- a Si dangling bond (backed by three Si) near the interface of SiO2 on Si0.75Ge0.25(001) strained to Si, 0.8 Å into the Si0.75Ge0.25 from interface 2, total charge 0, reaction: Si-H + H′2 → Si-H′ + HH′: DFT (r2SCAN) (remark: one path at one site in one model; only H's modes are counted; the same calculation in HSE06 missed its lab check) forward-barrier shift from zero-point motion with hydrogen -0.034 eV, ZPE(TS) − ZPE(initial state), D isotope -0.024 eV, ΔZPE of the reverse barrier with hydrogen -0.033 eV, zero-point vibrational energy correction to the reverse activation barrier, deuterium isotope -0.023 eV, ZPE correction to ΔE_rxn with ordinary hydrogen (protium) -0.001 eV, ΔZPE of reaction for D -0.001 eV
- a Ga dangling bond (backed by two As and one O) near the interface of Al2O3 on Ga-terminated GaAs(001), 0.5 Å into the GaAs from interface 2, the lower cation-terminated (001) face of GaAs against Al2O3, total charge 0, reaction: Ga• + H2O → Ga-OH + H: DFT (r2SCAN) (remark: one path at one site in one model; the released atom ends up bonded, not free; the reactants have a lower arrangement; the products have a lower arrangement; only H's modes are counted; not checked against measurements) forward-barrier shift from zero-point motion with hydrogen -0.205 eV, ZPE(TS) − ZPE(initial state), D isotope -0.145 eV, ΔZPE of the reverse barrier with hydrogen -0.068 eV, zero-point vibrational energy correction to the reverse activation barrier, deuterium isotope -0.048 eV, ZPE correction to ΔE_rxn with ordinary hydrogen (protium) -0.138 eV, ΔZPE of reaction for D -0.097 eV
- Ge dangling bond with three Ge back-bonds in the near-interface region of Ge(001) covered by GeO₂, model 2, 2.3 Å into the Ge from interface 1, total charge 0, reaction: Ge• + H2 → Ge-H + H: DFT (r2SCAN) (remark: one path at one site in one model; the released atom ends up bonded, not free; only H's modes are counted; not checked against measurements) forward-barrier shift from zero-point motion with hydrogen -0.110 eV, ZPE(TS) − ZPE(initial state), D isotope -0.078 eV, ΔZPE of the reverse barrier with hydrogen -0.138 eV, zero-point vibrational energy correction to the reverse activation barrier, deuterium isotope -0.097 eV, ZPE correction to ΔE_rxn with ordinary hydrogen (protium) 0.027 eV, ΔZPE of reaction for D 0.019 eV
- a Si dangling bond (backed by two Si and one O) near the interface of SiO2 on Si(001), 1.2 Å into the Si from interface 1, total charge 0, reaction: Si• + H2 → Si-H + H: DFT (r2SCAN) (remark: one path at one site in one model; the released atom ends up bonded, not free; only H's modes are counted; the same calculation in HSE06 missed its lab check) forward-barrier shift from zero-point motion with hydrogen -0.147 eV, ZPE(TS) − ZPE(initial state), D isotope -0.104 eV, ΔZPE of the reverse barrier with hydrogen -0.200 eV, zero-point vibrational energy correction to the reverse activation barrier, deuterium isotope -0.141 eV, ZPE correction to ΔE_rxn with ordinary hydrogen (protium) 0.053 eV, ΔZPE of reaction for D 0.038 eV
- threefold-coordinated N with a dangling bond (bonded to three Ga) near the Al2O3/Al0.25Ga0.75N(0001) interface, 1.0 Å into the Al0.25Ga0.75N from interface 2, the N face, (000-1), of Al0.25Ga0.75N against Al2O3, total charge +1, reaction: among the atoms of N-H + H on an anion, a step that breaks N-H and O-H and forms N-H and O-H: DFT (r2SCAN) (remark: one path at one site in one model; a more direct path may be much lower; a higher saddle may be missing; only H's modes are counted; not checked against measurements) forward-barrier shift from zero-point motion with hydrogen -0.038 eV, ZPE(TS) − ZPE(initial state), D isotope -0.027 eV, ΔZPE of the reverse barrier with hydrogen -0.038 eV, zero-point vibrational energy correction to the reverse activation barrier, deuterium isotope -0.027 eV, ZPE correction to ΔE_rxn with ordinary hydrogen (protium) 0.000 eV, ΔZPE of reaction for D 0.000 eV
- Si dangling bond back-bonded to three C atoms near the interface of SiO₂ on the polar faces of 4H-SiC (model 3), 0.6 Å into the 4H-SiC from interface 1, the Si face, (0001), of 4H-SiC against SiO2, total charge +1, reaction: Si-H + H on an anion → bare Si + H2: DFT (r2SCAN) (remark: one path at one site in one model; the reactants have a lower arrangement; only H's modes are counted; the same calculation in HSE06 missed its lab check) forward-barrier shift from zero-point motion with hydrogen -0.168 eV, ZPE(TS) − ZPE(initial state), D isotope -0.119 eV, ΔZPE of the reverse barrier with hydrogen 0.004 eV, zero-point vibrational energy correction to the reverse activation barrier, deuterium isotope 0.003 eV, ZPE correction to ΔE_rxn with ordinary hydrogen (protium) -0.172 eV, ΔZPE of reaction for D -0.122 eV
- threefold-coordinated Si atom bonded to two Ge and one Si close to the interface between a HfO₂/SiO₂ bilayer and Si₀.₇₅Ge₀.₂₅(001) epitaxially strained to Si, 0.6 Å into the Si0.75Ge0.25 from interface 4, the lower (001) face of Si0.75Ge0.25 against SiO2, total charge 0, reaction: Si-F + H2O → Si-OH + HF: DFT (r2SCAN) (remark: one path at one site in one model; only H's modes are counted, with one too many at the saddle; not checked against measurements) forward-barrier shift from zero-point motion with hydrogen -0.085 eV, ZPE(TS) − ZPE(initial state), D isotope -0.060 eV, ΔZPE of the reverse barrier with hydrogen -0.062 eV, zero-point vibrational energy correction to the reverse activation barrier, deuterium isotope -0.044 eV, ZPE correction to ΔE_rxn with ordinary hydrogen (protium) -0.023 eV, ΔZPE of reaction for D -0.016 eV
- three-coordinated Si dangling-bond site (all three neighbours Si) near the interface of HfO₂/SiO₂ on a Si(001) substrate, 0.4 Å into the Si from interface 1, the upper (001) face of Si against SiO2, total charge +1, reaction: Si-H + H in a bond of the channel → bare Si + H2: DFT (r2SCAN) (remark: one path at one site in one model; only H's modes are counted; the same calculation in HSE06 missed its lab check) forward-barrier shift from zero-point motion with hydrogen -0.061 eV, ZPE(TS) − ZPE(initial state), D isotope -0.043 eV, ΔZPE of the reverse barrier with hydrogen 0.001 eV, zero-point vibrational energy correction to the reverse activation barrier, deuterium isotope 0.000 eV, ZPE correction to ΔE_rxn with ordinary hydrogen (protium) -0.061 eV, ΔZPE of reaction for D -0.043 eV
- an O vacancy near the interface of amorphous Al2O3 on amorphous InGaZnO4, 0.6 Å into the amorphous Al2O3 from interface 1, total charge +2, reaction: H in the O vacancy + H on a nearby anion → the vacancy + H2: DFT (r2SCAN) (remark: one path at one site in one model; only H's modes are counted; not checked against measurements) forward-barrier shift from zero-point motion with hydrogen -0.139 eV, ZPE(TS) − ZPE(initial state), D isotope -0.098 eV, ΔZPE of the reverse barrier with hydrogen -0.021 eV, zero-point vibrational energy correction to the reverse activation barrier, deuterium isotope -0.015 eV, ZPE correction to ΔE_rxn with ordinary hydrogen (protium) -0.118 eV, ΔZPE of reaction for D -0.084 eV
- a regular Zn-O bond near the interface of amorphous HfO2 on amorphous InGaZn4O7, 1.9 Å into the amorphous InGaZn4O7 from interface 2, total charge 0, reaction: among the atoms of Zn-O + HF, a step that breaks Zn-O, Zn-F, O-Hf, Hf-O and O-H and forms Zn-F, O-Hf, O-H and Hf-O: DFT (r2SCAN) (remark: one path at one site in one model; a more direct path may be much lower; may include a change elsewhere in the stack; an end point may not be fully relaxed; only H's modes are counted; not checked against measurements) forward-barrier shift from zero-point motion with hydrogen -0.046 eV, ZPE(TS) − ZPE(initial state), D isotope -0.033 eV, ΔZPE of the reverse barrier with hydrogen -0.050 eV, zero-point vibrational energy correction to the reverse activation barrier, deuterium isotope -0.036 eV, ZPE correction to ΔE_rxn with ordinary hydrogen (protium) 0.004 eV, ΔZPE of reaction for D 0.003 eV
- an O vacancy near the interface of Si4O5N2 on Si(001), 0.3 Å into the amorphous Si4O5N2 from interface 1, total charge 0, reaction: Si-Si + H2 → Si-H + H-Si: DFT (r2SCAN) (remark: one path at one site in one model; only H's modes are counted; not checked against measurements) forward-barrier shift from zero-point motion with hydrogen -0.016 eV, ZPE(TS) − ZPE(initial state), D isotope -0.012 eV, ΔZPE of the reverse barrier with hydrogen -0.100 eV, zero-point vibrational energy correction to the reverse activation barrier, deuterium isotope -0.071 eV, ZPE correction to ΔE_rxn with ordinary hydrogen (protium) 0.083 eV, ΔZPE of reaction for D 0.059 eV
- oxygen atom at a regular site near the amorphous HfO₂/amorphous InGa₃Zn₂O₈ interface, 2.0 Å into the amorphous HfO2 from interface 1, total charge +1, reaction: O-H → H on another O, sought towards the channel's middle: DFT (r2SCAN) (remark: one path at one site in one model; the reactants have a lower arrangement; the products have a lower arrangement; only H's modes are counted; not checked against measurements) forward-barrier shift from zero-point motion with hydrogen -0.131 eV, ZPE(TS) − ZPE(initial state), D isotope -0.093 eV, ΔZPE of the reverse barrier with hydrogen -0.141 eV, zero-point vibrational energy correction to the reverse activation barrier, deuterium isotope -0.100 eV, ZPE correction to ΔE_rxn with ordinary hydrogen (protium) 0.009 eV, ΔZPE of reaction for D 0.007 eV
- V_O near the a-HfO₂/a-In₃GaZn₂O₈ interface, 6.0 Å into the amorphous HfO2 from interface 2, total charge +1, reaction: H in the O vacancy → the vacancy + H on a nearby anion: DFT (r2SCAN) (remark: one path at one site in one model; may include a change elsewhere in the stack; a lower spin state wasn't relaxed; only H's modes are counted; not checked against measurements) forward-barrier shift from zero-point motion with hydrogen -0.047 eV, ZPE(TS) − ZPE(initial state), D isotope -0.033 eV, ΔZPE of the reverse barrier with hydrogen -0.149 eV, zero-point vibrational energy correction to the reverse activation barrier, deuterium isotope -0.106 eV, ZPE correction to ΔE_rxn with ordinary hydrogen (protium) 0.102 eV, ΔZPE of reaction for D 0.072 eV
- O dangling bond with three Hf back bonds close to the interface of amorphous HfO₂ on monolayer MoS₂, 1.8 Å into the amorphous HfO2 from interface 1, total charge 0, reaction: O-H + H′2 → O-H′ + HH′: r2SCAN+rVV10 (remark: one path at one site in one model; only H's modes are counted; not checked against measurements) forward-barrier shift from zero-point motion with hydrogen 0.042 eV, ZPE(TS) − ZPE(initial state), D isotope 0.030 eV, ΔZPE of the reverse barrier with hydrogen 0.038 eV, zero-point vibrational energy correction to the reverse activation barrier, deuterium isotope 0.027 eV, ZPE correction to ΔE_rxn with ordinary hydrogen (protium) 0.004 eV, ΔZPE of reaction for D 0.003 eV
- V_O near the a-HfO₂/a-InGaZnO₄ interface, 2.4 Å into the amorphous InGaZnO4 from interface 1, total charge +2, reaction: H in the O vacancy + H on a nearby anion → the vacancy + H2: DFT (r2SCAN) (remark: one path at one site in one model; only H's modes are counted; not checked against measurements) forward-barrier shift from zero-point motion with hydrogen -0.123 eV, ZPE(TS) − ZPE(initial state), D isotope -0.087 eV, ΔZPE of the reverse barrier with hydrogen -0.007 eV, zero-point vibrational energy correction to the reverse activation barrier, deuterium isotope -0.005 eV, ZPE correction to ΔE_rxn with ordinary hydrogen (protium) -0.115 eV, ΔZPE of reaction for D -0.082 eV
- silicon dangling bond back-bonded to three nitrogen atoms near the interface of Si₃N₄ on polar Al₀.₂₅Ga₀.₇₅N faces, 5.1 Å into the amorphous Si3N4 from interface 2, the N face, (000-1), of Al0.25Ga0.75N against Si3N4, total charge 0, reaction: Si• + H2 → Si-H + H: DFT (r2SCAN) (remark: one path at one site in one model; only H's modes are counted; not checked against measurements) forward-barrier shift from zero-point motion with hydrogen -0.133 eV, ZPE(TS) − ZPE(initial state), D isotope -0.094 eV, ΔZPE of the reverse barrier with hydrogen -0.052 eV, zero-point vibrational energy correction to the reverse activation barrier, deuterium isotope -0.037 eV, ZPE correction to ΔE_rxn with ordinary hydrogen (protium) -0.082 eV, ΔZPE of reaction for D -0.058 eV